Calculated properties

Calculations on PbSnS$_3$ (#63) with DFT-HSE06 yield an average volume per atom of 23.7 Å³/atom.
Calculations on Fe$_2$InN (#194) with DFT-PBEsol yield a minimum optical phonon frequency ω$_{min}$ at the Γ point (imaginary modes negative) of 67.35 cm^-1.
Calculations on LiNdSe$_2$ (#166) with DFT-PBEsol (remark: without LO-TO splitting) yield an ω$_{max}$(Γ) of 239 cm^-1.
With rev-vdW-DF2, we obtain for Mo$_3$VS$_2$Se$_6$ (#6) ((001) in-plane biaxial strain of -2.4%) an average volume per atom of 18.9 Å³/atom.
With DFT-r2SCAN, we obtain for LaScAg$_2$Cd$_2$As$_4$ (#156) a hole effective mass m$_h$* harmonically averaged over directions of 0.160 m_e.
Calculations on RhCo$_4$Ga$_5$ (#123) (uniaxially strained by +0.5% along [001]) with SevenNet-l3i5 (machine-learned potential) yield a strain-induced change in total energy of 0.073 meV per atom and a longitudinal stress in uniaxial tension (+) or compression (−) of 0.378 GPa.
Calculations on Ag2HgSnS2Te2 (C2) with TASK yield an electron effective mass of 0.09 m_e.
With PET-MAD-S 1.6+D3(BJ) (machine-learned potential), we obtain for ordered LiIn$_{0.5}$Ga$_{0.5}$S$_2$ (#121) (remark: without LO-TO splitting) an ω$_{max}$(Γ) of 408 cm^-1.
With rSCAN, we obtain for BeHgCdS$_3$ (#44) an electron effective mass of 0.18 m_e.
With DFT-r2SCAN, we obtain for CaSc$_2$O$_4$ (calcium scandium oxide) (#227) a hole effective mass m$_h$* harmonically averaged over directions of 1.573 m_e, a G$_{Hill}$ of 51.94 GPa, a Young's modulus (Voigt–Reuss–Hill average) of 139.2 GPa, a stiffness matrix element C11 of 183.9 GPa and a stiffness matrix element C12 of 126.4 GPa.
With PET-OMAD-S (machine-learned potential), we obtain for BeTiIrGa (#216) an average volume per atom of 13.2 Å³/atom.
With DFT-r2SCAN, we obtain for Ag4AlGa3Se8 (C2) (on the lattice of Ag4AlGa3S8) (remark: doubtful: the cells may differ in a second way, such as a distortion that only some of them made, so their differences needn't come from the stated change) a hole effective mass m$_h$* harmonically averaged over directions of 0.398 m_e.